Calculated properties

Calculations on a rhenium atom occupying a zirconium lattice site (Re_Zr) in polar orthorhombic zirconia with r2SCAN (remark: the spin is unsure) yield a no. of unpaired electrons for defect charge +3 of 0.0, a no. of unpaired electrons for defect charge +2 of 1, a no. of unpaired electrons for defect charge +1 of 2, a no. of unpaired electrons for defect charge 0 of 3, a no. of unpaired electrons for defect charge -1 of 2 and a no. of unpaired electrons for defect charge -2 of 1.

Calculations on the elementary step CH3N(CH2)CH2* → CH3N(CH)CH2* + H* at the Al/Ir-terminated (110) surface of IrAl with r2SCAN+rVV10//rev-vdW-DF2 (remark: the same calculation in rev-vdW-DF2 missed its lab check) yield an activation energy (Ea) relative to the adsorbed reactant state of 0.95 eV.

Calculations on the ligand transfer F* + Hhfac → hfac* + HF, which hands hfac to a top Si atom (originally bonded to 3 O and 1 F) on crystalline SiO2 in the α-cristobalite form, (101) face, with 4.9 F atoms/nm² (1.63 nm^2 surface supercell) with r2SCAN+rVV10 (remark: not checked against measurements) yield a binding energy of the reactant on the surface before reaction (negative if bound) of -0.54 eV, a reaction energy from the separated reactants to the separated products of 0.84 eV, a reaction energy to the adsorbed products, referenced to the separated reactants, excluding desorption of 0.64 eV, an E_des of the gaseous product of 0.20 eV and an E_rxn for the most stable form of the surface found, isolated reactants to isolated products of 0.64 eV.

With HSE06-D3(BJ)//r2SCAN+rVV10, we obtain for the reaction Hf* + 4 F* + 2 HCl(g) → Hf vacancy + HfF2Cl2(g) + 2 HF(g) at a top Hf atom (originally bonded to 6 F) on HfF4(100) surface (1.52 nm^2 surface supercell) (remark: r2SCAN+rVV10 missed its lab check on which materials etch) an overall ΔE per removed atom of 3.48 eV.

Calculations on the reaction BuPO3H2 → PC4H10O3* + H* (BuPO3H2 = butylphosphonic acid) on amorphous HfO2 with 6.7×10¹⁴ OH/cm² (simulation cell cross-section 1.19 nm²) with rev-vdW-DF2//r2SCAN+rVV10 (remark: not checked against measurements; one patch of a glass that a learned potential made) yield an adsorbed-product state energy with respect to the isolated reactants of -2.15 eV.

With r2SCAN, we obtain for a Zn atom (neighbours O at 1.93, 1.98 and 2.08 Å; H at 1.60 Å; nearest metal Ga at 2.94 Å; 1.6 Å from the defect) at interstitial H (charge -1; as H on metal; nearest metals Zn at 1.6 Å, Zn at 1.7 Å, Ga at 2.7 Å, Zn at 3.1 Å and In at 3.1 Å) in a-InGaZnO4 at a low density of 5.24 g/cm³ (remark: not checked against measurements; a learned potential made the glass; usually not the lowest form at this charge; without the cell's charged background, about 0.2 eV higher per unit of positive charge; with the core hole its sign may differ) an initial-state chemical shift of the Zn 1s binding energy from its mean in the defect-free film of -0.09 eV and a Zn 1s binding energy shift in the initial-state approximation, relative to the same atom without the defect of -0.36 eV.

Calculations on dissociation of adsorbed Zn(C2H5)(acac) into adsorbed Zn(C2H5) and adsorbed acetylacetonate on the (111) surface of Rh (acac: acetylacetonate) with optB88-vdW//rev-vdW-DF2 (remark: the same calculation in rev-vdW-DF2 missed its lab check) yield an activation energy (Ea) relative to the adsorbed reactant state of 0.16 eV and an ETS relative to the gas-phase reactant of -2.21 eV.

Calculations on bond scission in adsorbed SiBrI yielding SiBr* + I* on the Si/Ti-terminated (131) plane of the C54 polymorph of TiSi2 (Miller indices for a < b < c) with harmonic transition-state theory on rev-vdW-DF2 (remark: this method missed its lab check on barriers; a lower path, on which other bonds change too, may exist; the barrier may be far too high, as the path may not begin at the reactant's lowest pose; the path may not begin at the reactant's pose) yield a log10 of the reverse reaction rate per site in s⁻¹ at unit coverages and 300 °C of 6.1.

Calculations on the reaction Mo(EtCp)* + O* → Mo(cyclo[C(CHCH3)CHCHCHCH])* + OH* on Mo(110) with r2SCAN+rVV10//rev-vdW-DF2 (remark: the same calculation in rev-vdW-DF2 missed its lab check; the barrier may be too low, as DFT didn't follow the whole path) yield an activation energy relative to the separately adsorbed reactants of 1.64 eV.

With HSE06 ΔSCF on r2SCAN geometries, we obtain for a Zn atom (neighbours O at 1.89, 1.98, 2.01 and 2.12 Å; nearest metal Zn at 2.80 Å) in a-GaZnO (Ga:Zn = 1:1) (defect-free quenched configuration #2) (remark: not checked against measurements; a learned potential made the glass) a Zn 2p core-level binding energy shift relative to the Zn average in the defect-free film of -0.10 eV.

Calculations on the reaction C2F5Br(g) + e⁻ → CF2BrCF2⁺(g) + F(g) + 2e⁻ (parent molecule: bromopentafluoroethane) with r2SCAN-D4//ωB97X-D3(BJ) yield a thermodynamic threshold (T = 0 K) of 13.84 eV.

Calculations on polar orthorhombic (Pca21) Hf0.5Zr0.5O2 with Ti on 6.25% of the cation sites ((111) film at +1% biaxial strain, one quasi-random Hf15Zr15Ti2O64 cell, single domain, axis 1 the long one and 3 along the polarization as counted from fluorite) with PBEsol (remark: not checked against measurements) yield a piezoelectric coefficient e33 of -1.89 C/m2, a piezoelectric coefficient e31 of -3.04 C/m2, a piezoelectric coefficient e32 of -2.24 C/m2, a piezoelectric coefficient e15 of -0.57 C/m2 and a piezoelectric coefficient e24 of 0.62 C/m2.